AlScN2 [#33] by r2SCAN with independent particles and HSE06's gap => Abbe number 25.2, polarization-dependent absorption edge shift 0.11 eV, electronic contribution to the relative permittivity at the independent-particle level 5.00, theoretical maximum solar cell efficiency for a film 500 nm thick 0.0 %, absorption coefficient at 589 nm 0.00 per μm
Bi7O5F11 [#5] by r2SCAN with independent particles and HSE06's gap => Abbe number 32.0, polarization-dependent absorption edge shift 0.33 eV, electronic contribution to the relative permittivity at the independent-particle level 3.93, theoretical maximum solar cell efficiency for a film 500 nm thick 0.0 %, absorption coefficient at 589 nm 0.00 per μm
barium manganese tantalate (Ba3MnTa2O9) [#164] by r2SCAN with independent particles and HSE06's gap => Abbe number 37.7, electronic contribution to the relative permittivity at the independent-particle level 4.14, theoretical maximum solar cell efficiency for a film 30 nm thick 0.0 %, absorption coefficient at 589 nm 0.00 per μm
cubic pyrochlore yttrium digermanate by r2SCAN with independent particles and HSE06's gap => Abbe number 49.9, polarization-dependent absorption edge shift 0.00 eV, electronic contribution to the relative permittivity at the independent-particle level 3.80, theoretical maximum solar cell efficiency for a film 500 nm thick 0.0 %, absorption coefficient at 589 nm 0.00 per μm